Computed values

At the r2SCAN+rVV10//PBE0-D3(BJ) level, the gas-phase reaction Al(Me-amd)(CH3)2 → Al(CH3NC(CH2)NCH3)(CH3) + CH4 (Me-amd: N,N'-dimethylacetamidinate) (remark: the same calculation in ωB97M-V missed its lab check on main-group barriers) shows a transition-state enthalpy relative to reactants at 298 K, one step of 233.2 kJ mol⁻¹.
According to ωB97M-V//PBE0-D3(BJ), the gas-phase reaction InMe2Cl + H2O → InMeCl(OH) + CH4 (remark: not checked against measurements; the barrier from the reactants' complex may be much higher) has an enthalpy of activation, ΔH‡, at T = 298 K for a single step, with separated reactants as the zero of enthalpy of 58.7 kJ mol⁻¹, a Gibbs free energy of activation at 298 K and 1 bar (one step, relative to separated reactants) of 100 kJ mol⁻¹, a Gibbs free energy of activation at 500 K and 1 bar (one step, relative to separated reactants) of 128 kJ mol⁻¹ and a Gibbs free energy of activation at 700 K and 1 bar (one step, relative to separated reactants) of 156 kJ mol⁻¹.
At the ωB97M-V//ωB97X-D3(BJ) (ωB97X-V for some structures) level, the gas-phase oxidative addition NiCl2 + NH3 → NiH(NH2)Cl2 (remark: this method missed its lab check on activation energies) shows an activation enthalpy ΔH‡ at 298 K for the singlet pathway from isolated reactants of 215.0 kJ mol⁻¹.
At the ωB97M-V//PBE0-D3(BJ) level, the gas-phase reaction Ir(EtCp)(CO)2 + H2 → IrH(CO)2 + EtCpH (remark: not checked against measurements; the saddle lies below the separated products; oxidative addition wasn't searched) shows an enthalpy of activation, ΔH‡, at T = 298 K for a single step, with separated reactants as the zero of enthalpy of 163.7 kJ mol⁻¹, a Gibbs free energy of activation at 298 K and 1 bar (one step, relative to separated reactants) of 199 kJ mol⁻¹, a Gibbs free energy of activation at 500 K and 1 bar (one step, relative to separated reactants) of 224 kJ mol⁻¹ and a Gibbs free energy of activation at 700 K and 1 bar (one step, relative to separated reactants) of 250 kJ mol⁻¹.
According to CCSD(T)//ωB97X-D3(BJ), H + SiH2I2 → H2 + SiHI2 (abstraction, gas phase) (remark: the same calculation in ωB97M-V missed its lab check on activation energies; its basis overbinds saddles with such heavy atoms, so the barrier is probably too low) has an activation enthalpy at 298 K relative to the separated reactants on the doublet surface of 9.7 kJ mol⁻¹.
At the PW6B95-D3(BJ)//ωB97X-D3(BJ) level, the gas-phase ligand exchange via proton transfer TaF5 + (CH3)2NNH2 → Ta(CH3N(CH3)NH)F4 + HF (remark: the same calculation in ωB97M-V missed its lab check on activation energies; the saddle lies below the separated products) shows an activation enthalpy ΔH‡ at 298 K for the singlet pathway from isolated reactants of -2.4 kJ mol⁻¹.
According to r2SCAN-D4//PBE0-D3(BJ), the gas-phase reaction In(OEt) → In(OH) + C2H4 (remark: not checked against measurements) has a HTS − H_reactants at 298 K, single step of 246.3 kJ mol⁻¹.
According to PBE0-D3(BJ)//ωB97X-D3(BJ), the gas-phase reaction Ga(C2H5)3 + N2H4 → Ga(NH2NH)(C2H5)2 + C2H6 (remark: the same calculation in ωB97M-V missed its lab check on activation energies) has an activation enthalpy ΔH‡ at 298 K for the singlet pathway from isolated reactants of 48.5 kJ mol⁻¹.
According to optB88-vdW//PBE0-D3(BJ), the gas-phase reaction Al(N(CH3)2)3 → AlH(N(CH3)2)2 + CH3NCH2 (remark: the same calculation in ωB97M-V missed its lab check on main-group barriers) has a transition-state enthalpy relative to reactants at 298 K, one step of 157.6 kJ mol⁻¹.
At the PBE0-D3(BJ)//ωB97X-D3(BJ) level, the homogeneous gas-phase silylation step B(CH3)3 + Si2H6 → CH3B(CH3)SiH3 + SiH3CH3 (remark: not checked against measurements) shows an activation enthalpy ΔH‡ at 298 K for the singlet pathway from isolated reactants of 147.9 kJ mol⁻¹.
According to ωB97M-V//PBE0-D3(BJ), the gas-phase reaction WCl6 + HF → WFCl5 + HCl (remark: not checked against measurements; the barrier from the reactants' complex may be much higher) has an enthalpy of activation, ΔH‡, at T = 298 K for a single step, with separated reactants as the zero of enthalpy of 77.7 kJ mol⁻¹, a Gibbs free energy of activation at 298 K and 1 bar (one step, relative to separated reactants) of 116 kJ mol⁻¹, a Gibbs free energy of activation at 500 K and 1 bar (one step, relative to separated reactants) of 142 kJ mol⁻¹ and a Gibbs free energy of activation at 700 K and 1 bar (one step, relative to separated reactants) of 168 kJ mol⁻¹.
At the PBE0-D3(BJ)//ωB97X-D3(BJ) level, the gas-phase abstraction Ni(EtCp)2 + H → Ni(cyclo[C(CH2CH2)CHCHCHCH])(EtCp) + H2 (remark: the same calculation in ωB97M-V missed its lab check on activation energies; spin-contaminated; part of the path wasn't followed, so the barrier may be higher) shows an activation enthalpy at 298 K relative to the separated reactants on the doublet surface of 26.7 kJ mol⁻¹.
According to ωB97M-V//PBE0-D3(BJ), the gas-phase reaction Pt(MeCp)HMe2 → Pt(MeCp)Me + CH4 (remark: not checked against measurements; the saddle lies below the separated products) has a HTS − H_reactants at 298 K, single step of 67.1 kJ mol⁻¹, a Gibbs activation energy of the one-step reaction at 298 K and 1 bar of 66 kJ mol⁻¹, a Gibbs activation energy of the one-step reaction at 500 K and 1 bar of 66 kJ mol⁻¹ and a Gibbs activation energy of the one-step reaction at 700 K and 1 bar of 67 kJ mol⁻¹.
According to PBE0-D3(BJ), the gas-phase reaction GaMe2(OiPr) + NH3 → GaMe(NH2)(OiPr) + CH4 (remark: not checked against measurements; the barrier from the reactants' complex may be much higher) has an enthalpy of activation, ΔH‡, at T = 298 K for a single step, with separated reactants as the zero of enthalpy of 76.7 kJ mol⁻¹ and a ΔS^‡ of the elementary step at 298 K and 1 bar, vs. separated reactants of -158 J/(mol K).
At the ωB97M-V//PBE0-D3(BJ) level, the gas-phase reaction Al(CH3)2Cl → Al(CH2)Cl + CH4 (remark: this method missed its lab check on main-group barriers) shows a transition-state enthalpy relative to reactants at 298 K, one step of 342.5 kJ mol⁻¹.
According to PBE0-D3(BJ)//ωB97X-D3(BJ), the gas-phase reaction Ru(EtCp)(dmpd) + Si(OH)(NH2)3 → Ru(OSi(NH2)3)(dmpd) + EtCpH (second reactant: a molecular model of a silanol on nitride; surface modeled: silicon nitride; EtCpH: 1-ethylcyclopentadiene, dmpd: 2,4-dimethylpentadienyl) (remark: not checked against measurements; the saddle lies below the separated products; another of the model's groups binds in the highest saddle, which may lie too low; part of the path wasn't followed, so the barrier may be higher) has an activation enthalpy ΔH‡ at 298 K for the singlet pathway from isolated reactants of 116.5 kJ mol⁻¹.
According to CCSD(T)//PBE0-D3(BJ), the gas-phase reaction MoCl6 + NH3 → MoCl5(NH2) + HCl (remark: not checked against measurements; the barrier from the reactants' complex may be much higher) has an enthalpy of activation, ΔH‡, at T = 298 K for a single step, with separated reactants as the zero of enthalpy of 53.0 kJ mol⁻¹.
According to ωB97M(2)//PBE0-D3(BJ), the gas-phase reaction Si(NEt2)4 → SiH(NEt2)3 + EtN=CHMe (remark: not checked against measurements) has a HTS − H_reactants at 298 K, single step of 327.8 kJ mol⁻¹.
At the ωB97M(2)//PBE0-D3(BJ) level, the gas-phase reaction CH3CH(CH3)NH2 → CH3CHCH2 + NH3 (remark: the same calculation in ωB97M-V missed its lab check on main-group barriers) shows a transition-state enthalpy relative to reactants at 298 K, one step of 288.9 kJ mol⁻¹.
At the ωB97M-V//ωB97X-D3(BJ) level, the gas-phase ligand exchange SiHCl3 + AlCl3 → SiCl4 + AlHCl2 (remark: not checked against measurements) shows an activation enthalpy ΔH‡ at 298 K for the singlet pathway from isolated reactants of 84.2 kJ mol⁻¹.
At the ωB97M-V//PBE0-D3(BJ) level, the gas-phase reaction Nb(NEtMe)5 → NbH(NEtMe)4 + MeN=CHMe (remark: not checked against measurements) shows a HTS − H_reactants at 298 K, single step of 136.3 kJ mol⁻¹, a Gibbs activation energy of the one-step reaction at 298 K and 1 bar of 138 kJ mol⁻¹, a Gibbs activation energy of the one-step reaction at 500 K and 1 bar of 138 kJ mol⁻¹ and a Gibbs activation energy of the one-step reaction at 700 K and 1 bar of 138 kJ mol⁻¹.
At the PBE0-D3(BJ)//ωB97X-D3(BJ) level, the gas-phase ligand exchange Ti(N(CH3)2)4 + Si2H6 → TiH(N(CH3)2)3 + CH3N(CH3)SiH2SiH3 (remark: not checked against measurements; the saddle lies below the separated products) shows an activation enthalpy ΔH‡ at 298 K for the singlet pathway from isolated reactants of 33.5 kJ mol⁻¹.
At the ωB97M(2)//PBE0-D3(BJ) level, the gas-phase reaction SnH3Ph → SnH2 + C6H6 (remark: not checked against measurements) shows a HTS − H_reactants at 298 K, single step of 220.2 kJ mol⁻¹.
According to PBE0-D3(BJ), the gas-phase reaction WO2(OiPr)2 → WO2H(OiPr) + Me2CO (remark: not checked against measurements) has a HTS − H_reactants at 298 K, single step of 179.1 kJ mol⁻¹ and a Δ‡S (one step, 298 K, 1 bar) of -2 J/(mol K).
According to ωB97M-V//ωB97X-D3(BJ), the abstraction MoCl4(g) + CH3(g) → MoCl3(g) + CH3Cl(g) (remark: this method missed its lab check on activation energies) has a 298 K activation enthalpy along the spin-quartet route from the free reactants of 39.4 kJ mol⁻¹.
At the ωB97M-V//ωB97X-D3(BJ) level, the abstraction MoBr4(g) + SiH3(g) → MoBr3(g) + SiH3Br(g) (remark: this method missed its lab check on activation energies) shows a 298 K activation enthalpy along the spin-quartet route from the free reactants of -68.5 kJ mol⁻¹.
According to PW6B95-D3(BJ)//ωB97X-D3(BJ), the gas-phase protolysis SiH(CH3)3 + HCOOH → SiH(CH3)2(OCHO) + CH4 (remark: the same calculation in ωB97M-V missed its lab check on activation energies) has an activation enthalpy ΔH‡ at 298 K for the singlet pathway from isolated reactants of 155.0 kJ mol⁻¹.
According to PBE0-D3(BJ)//ωB97X-D3(BJ), the gas-phase ligand exchange TiF4 + Si2H6 → TiHF3 + SiH3SiH2F (remark: not checked against measurements) has an activation enthalpy ΔH‡ at 298 K for the singlet pathway from isolated reactants of 104.9 kJ mol⁻¹.
At the ωB97M(2)//PBE0-D3(BJ) level, the gas-phase reaction SiH3(CH2tBu) → SiH2 + neopentane (remark: the same calculation in ωB97M-V missed its lab check) shows a HTS − H_reactants at 298 K, single step of 292.5 kJ mol⁻¹.
At the ωB97M-V//ωB97X-D3(BJ) level, the bimolecular gas-phase exchange RhCl(CO)2 + SiH2I2 → RhI(CO)2 + SiH2ClI (remark: not checked against measurements; the saddle lies below the separated products) shows an activation enthalpy ΔH‡ at 298 K for the singlet pathway from isolated reactants of -61.7 kJ mol⁻¹.
At the r2SCAN-D4//ωB97X-D3(BJ) level, the bimolecular gas-phase exchange PtCl2(CO)2 + SiH2Cl2 → PtHCl(CO)2 + SiHCl3 (remark: not checked against measurements) shows an activation enthalpy ΔH‡ at 298 K for the singlet pathway from isolated reactants of 97.1 kJ mol⁻¹.
At the rev-vdW-DF2//PBE0-D3(BJ) level, the gas-phase reaction AlH2(MeCp) → AlH + MeCpH (MeCpH: 1-methylcyclopentadiene) (remark: the same calculation in ωB97M-V missed its lab check on main-group barriers; the saddle lies below the separated products; a bond opens before this saddle, over an unknown barrier) shows a transition-state enthalpy relative to reactants at 298 K, one step of 184.7 kJ mol⁻¹.